Hg1 Mg1 S2 [P-4m2] / r2SCAN meta-GGA / ordinary refractive index: 2.400 / n (E ∥ c): 2.323
Ag4 Se4 Ti1 [I-42m] / r2SCAN meta-GGA / ordinary refractive index: 2.820 / n (E ∥ c): 2.764
Bi1 In1 S5 Sn2 [Cmc21] / r2SCAN meta-GGA / refractive index for polarisation parallel to the a-axis: 3.470 / refractive index nb (E ∥ b): 3.114 / n (E ∥ c): 3.296
Cu1 Ga1 I4 [I-4] / r2SCAN meta-GGA / ordinary refractive index: 2.170 / n (E ∥ c): 2.275
hexagonal BaBr2 [P-62m] / r2SCAN meta-GGA / ordinary refractive index: 1.882 / n (E ∥ c): 1.857 [experiment: BaBr2 (Pnma): refractive index = 1.75 (single value); BaBr2 (orthorhombic, Pnma): refractive index = 1.75 (at 589 nm)]
Mg3In2Se6 [R3] / r²SCAN and r²SCAN+rVV10 / ordinary refractive index: 2.310 / n (E ∥ c): 2.302
Mg2ScNbO6 [R3] / r2SCAN meta-GGA / ordinary refractive index: 2.062 / n (E ∥ c): 2.020
Ga1 In1 Mg1 Se4 [I-4] / r2SCAN meta-GGA / ordinary refractive index: 2.390 / n (E ∥ c): 2.441